DFT results

With r2SCAN, we obtain for In2PdCa (space group Cmcm, orthorhombic) an energy of formation of -0.7 eV per atom.
Calculations on BiHg6Ag2SbO12 (space group R-3, rhombohedral) with PBEsol yield an energy of formation of -0.6 eV per atom.
With r2SCAN, we obtain for Sn2CoCe2La4 (space group Amm2, orthorhombic) (remark: doubtful: it includes the strain energy of another functional's geometry) an energy of formation of -0.4 eV per atom.
Calculations on Ni4LaSi2 (space group I4/mcm, tetragonal) with PET-OMat-S (machine-learned potential) yield an energy of formation of -0.6 eV per atom.
Calculations on NiCoRu2Ge4 (space group Cm, monoclinic) with HSE06 (remark: doubtful: it includes the strain energy of another functional's geometry) yield an energy of formation of -0.2 eV per atom.
Calculations on Cu3Mo4YO12 (space group Im-3, cubic) with HSE06 yield an energy of formation of -1.6 eV per atom.
With AM05, we obtain for LaCaO4 (space group Cm, monoclinic) (remark: doubtful: it includes the strain energy of another functional's geometry) an energy of formation of -2.4 eV per atom.
With MACE-MPA-0 (machine-learned potential), we obtain for Cs4SnPb3Br12 (space group I4/m) an energy of formation of -1.4 eV per atom.
Calculations on MgYIr4 (space group F-43m) with LDA yield an energy of formation of -0.5 eV per atom.
Calculations on MoZrTi2SeS7 (space group Cm, monoclinic) with PET-OMat-S (machine-learned potential) (remark: doubtful: it includes the strain energy of another functional's geometry) yield an energy of formation of -1.1 eV per atom.
With PET-MAD-S 1.6 (machine-learned potential), we obtain for W2VSi6 (space group I4/mmm, tetragonal) an energy of formation of -0.4 eV per atom.
With PBEsol, we obtain for In3P2As (space group Pmm2) an energy of formation of -0.2 eV per atom.
Calculations on Pt2Hf3Sc (space group Pmc2_1, orthorhombic) with HSE06 (remark: doubtful: it includes the strain energy of another functional's geometry) yield an energy of formation of -1.0 eV per atom.
Calculations on Zn2Cu4Ge2S4TeSe3 (space group P1, triclinic) with r2SCAN yield an energy of formation of -0.5 eV per atom.
With vdW-DF-cx, we obtain for BaZn2Al (space group R3m) an energy of formation of -0.2 eV per atom.
With HSE06, we obtain for Ga2CuBa (space group Cmcm, orthorhombic) (remark: doubtful: it includes the strain energy of another functional's geometry) an energy of formation of -0.4 eV per atom.
Calculations on Pb3ZnSe4 (space group Pm-3m, cubic) with optB88-vdW (remark: doubtful: it includes the strain energy of another functional's geometry) yield an energy of formation of -0.5 eV per atom.
With r2SCAN, we obtain for Zr2AgZn6 (space group P6/mmm) an energy of formation of -0.2 eV per atom.
With r2SCAN, we obtain for CsRbAg2Br6 (space group I-4m2) an energy of formation of -1.2 eV per atom.
Calculations on LaZrCu (space group Cmcm) with r2SCAN+SOC (remark: doubtful: it includes the strain energy of another functional's geometry) yield an energy of formation of 0.0 eV per atom.
Calculations on Ni7Pt3Fe4 (space group P4/mmm, tetragonal) with HSE06 (remark: doubtful: it relaxed to a cell whose proportions differ from the given one's by over 8%) yield an energy of formation of -0.3 eV per atom.
Calculations on Cs4IrRhBr10 (space group I4/mmm) with r2SCAN (remark: doubtful: it includes the strain energy of another functional's geometry) yield an energy of formation of -1.3 eV per atom.
With HSE06, we obtain for MnCrV2 (space group Fm-3m, cubic) (remark: doubtful: it includes the strain energy of another functional's geometry) an energy of formation of 0.4 eV per atom.
Calculations on Ge4S2SeTe (space group R3m, rhombohedral) with r2SCAN+SOC (remark: doubtful: it includes the strain energy of another functional's geometry) yield an energy of formation of -0.1 eV per atom.
With WC, we obtain for bixbyite indium oxide (space group Ia-3, cubic) (remark: doubtful: it includes the strain energy of another functional's geometry) an energy of formation of -1.7 eV per atom. Experimentally, it has a formation enthalpy of -925.79 kJ/mol (cubic, 298.15 K).
Calculations on Ru2TaZrBa4O12 (space group R-3m, rhombohedral) with BEEF-vdW (remark: doubtful: it includes the strain energy of another functional's geometry) yield an energy of formation of -2.5 eV per atom.
With HSE06, we obtain for Cu3NiCo6 (space group P3m1, trigonal) an energy of formation of 0.0 eV per atom.
Calculations on Al6CuRh5 (space group Immm, orthorhombic) with HSE06 (remark: doubtful: it includes the strain energy of another functional's geometry) yield an energy of formation of -1.1 eV per atom.
With LDA, we obtain for ScY2N3 (space group Immm, orthorhombic) (remark: doubtful: it includes the strain energy of another functional's geometry) an energy of formation of -2.1 eV per atom.
Calculations on Fe5Pt2Ni5 (space group C2/m) with BEEF-vdW (remark: doubtful: it includes the strain energy of another functional's geometry) yield an energy of formation of -0.1 eV per atom.
With PBEsol, we obtain for Na4Cd4As3P (space group P-43m) an energy of formation of -0.3 eV per atom.
Calculations on Ga4BNP4 (space group Cm) with PET-MAD-S 1.6 (machine-learned potential) yield an energy of formation of -0.4 eV per atom.